First-principles data

When the (100) surface of Rh4NiZn [C2/m] (13.0 Å film) is calculated with PET-OMat-S (machine-learned potential), the surface energy is 1.64 J/m².
When CuYO₃ (100) [#62] (12.4 Å thick) is calculated with r²SCAN, the surface energy is 1.17 J/m².
We ran r²SCAN on the (100) surface of Pd7GaAs2 [I4/mmm] (3.9 Å film) and found that its surface energy is 1.16 J/m².
When the (111) surface of Ni6Zn2C [Fm-3m] (12.5 Å film) is calculated with HSE (remark: doubtful: it includes the strain energy of another functional's geometry), the surface energy is 2.08 J/m².
When ordered Hf₀.₅Ti₀.₅Si₀.₅Ge₀.₅ (010) [#11] (5.5 Å thick) is calculated with MACE-MPA-0 (machine-learned potential), the surface energy is 1.66 J/m².
We ran PET-OMat-S (machine-learned potential) on Al₂Ni₂Ru₃Ti₃ (010) [#38] (6.2 Å thick) and found that its surface energy is 2.09 J/m².
We ran GGA-PBEsol on Al₂V₅ (001) [#12] (19.9 Å thick) and found that its surface energy is 2.66 J/m².
We ran r2SCAN+SOC on ordered In₀.₅Ga₀.₂₅Al₀.₂₅Te (100) [#121] (16.6 Å thick) (remark: doubtful: it includes the strain energy of another functional's geometry) and found that its surface energy is 0.16 J/m².
When Ir₅VNb₄ (110) [#123] (8.0 Å thick) is calculated with rev-vdW-DF2 (remark: doubtful: it includes the strain energy of another functional's geometry), the surface energy is 3.17 J/m².
When Co₂CuSrF₈ (010) [#65] (10.8 Å thick) is calculated with r2SCAN+rVV10, the surface energy is 0.51 J/m².
We ran r2SCAN+rVV10 on HgPbBaO₂Br₂ (010) [#8] (4.1 Å thick) and found that its surface energy is 0.43 J/m².
We ran HSE on AuPd₄W (110) [#47] (6.8 Å thick) (remark: doubtful: it includes the strain energy of another functional's geometry) and found that its surface energy is 1.55 J/m².
When Pd₃Hf₅ (110) [#123] (11.4 Å thick) is calculated with HSE (remark: doubtful: it includes the strain energy of another functional's geometry), the surface energy is 1.79 J/m².
When the (100) surface of Li2TlAsS4 [I-42m] (9.9 Å film) is calculated with r2SCAN+SOC (remark: doubtful: it includes the strain energy of another functional's geometry), the surface energy is 0.30 J/m².
When the (100) surface of BaCuSn [P4/nmm] (9.4 Å film) is calculated with LDA (remark: doubtful: it includes the strain energy of another functional's geometry), the surface energy is 0.88 J/m².
We ran r²SCAN on IrFe₂ (100) [#12] (16.7 Å thick) and found that its surface energy is 2.82 J/m².
When the (010) surface of ZrPt6Zn5 [Cmmm] (18.0 Å film) is calculated with PET-OMAD-S (machine-learned potential), the surface energy is 1.61 J/m².
We ran rev-vdW-DF2 on Ga₂InPd₈ (001) [#71] (18.2 Å thick) (remark: doubtful: it includes the strain energy of another functional's geometry) and found that its surface energy is 1.65 J/m².
When Zn₂AuMg₃ (110) [#123] (9.3 Å thick) is calculated with WC (remark: doubtful: it includes the strain energy of another functional's geometry), the surface energy is 0.98 J/m².
We ran HSE on AlAuTa₂ (100) [#139] (3.9 Å thick) (remark: doubtful: it includes the strain energy of another functional's geometry) and found that its surface energy is 2.23 J/m².
When In₂AuNi₂ (100) [#127] (6.9 Å thick) is calculated with r2SCAN+rVV10, the surface energy is 1.72 J/m².
When VTiO₄ (010) [#26] (8.7 Å thick) is calculated with BEEF-vdW (remark: doubtful: it includes the strain energy of another functional's geometry), the surface energy is 1.29 J/m².
We ran GGA-PBEsol on GaZnTi (11-20) [#187] (4.2 Å thick) and found that its surface energy is 1.54 J/m².
When CrHfSi (100) [#62] (13.3 Å thick) is calculated with r²SCAN (remark: doubtful), the surface energy is 2.58 J/m².
We ran PET-OMat-S (machine-learned potential) on ZnAgNiLa₂ (010) [#11] (4.5 Å thick) and found that its surface energy is 0.85 J/m².
We ran MACE-MPA-0 (machine-learned potential) on the (10-10) surface of Zr3Co2PdAl3 [P-62m] (12.0 Å film) and found that its surface energy is 1.95 J/m².
When the (0001) surface of Sc4Co2Cu [R-3m] (14.1 Å film) is calculated with MACE-MPA-0 (machine-learned potential), the surface energy is 1.10 J/m².
We ran optB86b-vdW on the (10-11) surface of HfCu2 [P6/mmm] (11.2 Å film) (remark: doubtful: it includes the strain energy of another functional's geometry) and found that its surface energy is 1.93 J/m².
When TiHf₄C₂N₃ (001) [#71] (7.9 Å thick) is calculated with r2SCAN+SOC (remark: doubtful: it includes the strain energy of another functional's geometry), the surface energy is 4.12 J/m².
When RbIO₃ (100) [#31] (12.6 Å thick) is calculated with GGA-PBEsol, the surface energy is 0.23 J/m².
We ran GGA-PBEsol on GaGe₂Sb (110) [#122] (4.2 Å thick) and found that its surface energy is 0.70 J/m².
When NiAs-type BaO (11-20) (3.7 Å thick) is calculated with r²SCAN, the surface energy is 0.40 J/m².